Simulation summary

We ran rev-vdW-DF2 on the reaction CH₃OH(a) → CH₂OH(a) + H(a) on IrSi(011), Si termination, b < a < c axis convention (remark: not checked against measurements) and found that its reaction energy for separately adsorbed reactants and products is 0.24 eV.